Calculated properties

Crystal, Symmetry, Functional, Computed band gap [eV]
monoclinic lithium indium nitride (Li3In17N18), "Pm, no. 6", HSE, 0.8
CoHf(BO3)2, R-3, HSE, 5.0
Pt3B, P2221, r²SCAN, 0.0
rhombohedral cobalt nickel arsenide (Co3NiAs12), "R-3, no. 148", r²SCAN, 0.0
triclinic Ge3MoTe3O2F16, "P1, no. 1", HSE, 2.7
rhombohedral SrAgTiTaO6, "R3, no. 146", DD-r2SCANH with spin-orbit coupling, 3.6
triclinic CuSbTe, "P1, no. 1", r²SCAN, 0.0
orthorhombic V2SiO4, "Imma, no. 74", HSE, 2.9
rhombohedral lutetium scandium nitride (LuScN2), "R-3m, no. 166", HSE, 0.8
tetragonal LaBi2O4I, "P4/mmm, no. 123", r2SCAN+rVV10, 1.7
Ce4AlSi3O16, P-4m2, HSE, 0.0
monoclinic Zn7Ge(SH)16, "C2, no. 5", r²SCAN, 3.0
triclinic Pt2Br3F5, "P-1, no. 2", HSE, 2.4
trigonal BaBr2 (barium dibromide), "P-3m1, no. 164", HSE, 5.5
tetragonal strontium hafnium titanium oxide (Sr4HfTi3O12), "P4/mnc, no. 128", HSE, 3.8
tetragonal barium lanthanum selenide (BaLa2Se4), "I-42d, no. 122", HSE, 2.6
orthorhombic magnesium tantalum nitride (Mg2TaN3), "Fddd, no. 70", DD-r2SCANH with spin-orbit coupling, 2.4
monoclinic rubidium gallium hydride (RbGaH3), "P2_1/c, no. 14", DD-r2SCANH with spin-orbit coupling, 5.9
cubic lanthanum yttrium aluminum oxide (La3Y2Al3O12), "Ia-3d, no. 230", HSE, 5.0
tetragonal sodium bismuth sulfide (Na4Bi2S), "I4/mmm, no. 139", r2SCAN+rVV10, 0.0
monoclinic Li2SrLaMgScN4, "P2_1, no. 4", HSE, 2.7
monoclinic RbCa8Ga9Ta2WSi6O42, "C2, no. 5", r2SCANh, 4.7
tetragonal hafnium tin oxide (HfSn2O4), "P4_2/mbc, no. 135", HSE, 2.6
monoclinic Y4N2Te3, "P2_1/c, no. 14", HSE, 2.3